First-principles data

At the HSE level, a nearest-neighbor V(Si)–H(i) pair in 4H-SiC (4H, q = -1, S = 1, Si(h) site, approx. C_3v) shows a total spin-up minus spin-down population of the C atoms of 1.89 electrons, a total spin-up minus spin-down population of the H atoms of 0.04 electrons and a total spin-up minus spin-down population of the Si atoms of 0.08 electrons.